DFT results

When MgO (Fm-3m) is calculated with B3LYP, the static dielectric constant is 10.7. In the lab, it shows a static permittivity of 9.8 (at 10 GHz).
We ran GGA-PBE on sylvite (potassium chloride) and found that its static dielectric constant is 5.6. In the lab, it shows a static permittivity of 4.85 (NaCl type, infrared reflectivity oscillator fit).